Simulation summary

Ta2O5 (space group Cmmm)
functional: r²SCAN
lattice constant a: 3.845 Å
lattice constant b: 13.06 Å
lattice constant c: 3.865 Å
density: 7.564 g/cm³
mean distance to the nearest neighbour: 1.936 Å
shortest distance between two atoms: 1.903 Å
expt.: Ta2O5 (phase not stated): density 7.93 g/cm³ (298 K)